- sulvanite-type Cu₃TaTe₄: HSE06 with spin-orbit coupling calculated bandgap energy 1.58 eV
- Al1 Ca2 O6 Ta1 (space group P2₁/c): r2SCAN (remark: without LO-TO splitting) highest optical phonon frequency at Γ 851 cm-1
- ordered CoSe₀.₅S₁.₅ (space group R3̄): r2SCAN heat of formation -0.40 eV/atom
- CsSnP (space group P63mc), (10-10) surface: r2SCAN surface formation energy 0.37 J m-2
- As2 Hg1 S2 Sr4 (space group I4/mmm): r2SCAN density 4.60 g/cm^3, formation energy ΔE_cp relative to the most competing phases 49 meV/atom, atomization energy per atom 3.77 eV/atom
- Ag1 Al7 Bi1 Cu15 Ga8 Te32 (space group P4̄): r2SCAN Debye-averaged speed of sound 2.26 km/s, maximum speed of sound in any direction 4.06 km/s, slowest speed of sound in any crystal direction 1.69 km/s, Z_ac (polycrystalline) 21.9 MRayl, Cahill minimum thermal conductivity κ_min at 300 K 0.46 W/(m·K)
- CuCoVO4 (space group Cmcm): r2SCAN+U calculated E_g (direct) 1.43 eV
- SnSe4 (space group I-42d): HSE06 calculated E_g (direct) 1.68 eV
- Cs3 H9 Ir2 (space group R3̄c): r2SCAN cell volume per atom 18.8 Å³ per atom
- N3 Sc4 Si1 (space group P6₃/mmc): r2SCAN+rVV10 cell volume per atom 13.1 Å³ per atom
- Ga2 Ir2 Si1 (space group P4̄c2): a learned potential, on a structure that the potential relaxed and DFT didn't volume of the MLFF-optimized structure without DFT optimization 14.77 Å³ per atom, MLFF formation energy E_form of the MLFF-optimised structure without DFT re-optimisation -0.530 eV/atom, ML-potential decomposition energy (negative if stable, structure relaxed by the potential and not by DFT) 55 meV/atom
- Mg2NbN3 (space group P21/c): r2SCAN shear elastic modulus 133 GPa, elastic modulus (E) 315 GPa
- Ag3 P1 Se4 (space group Pmn2₁): r2SCAN heat of formation -0.16 eV/atom
- Cl2 Cs2 F4 Te1 (space group C2/c): r2SCAN cell volume per atom 27.7 Å³ per atom
- Co2Ni2Zn (space group I4/mmm): r2SCAN shear elastic modulus 93 GPa, elastic modulus (E) 240 GPa
- Ge1 Tc1 (space group P2₁3), (2 0 1)-oriented surface: r2SCAN surface formation energy 1.97 J m-2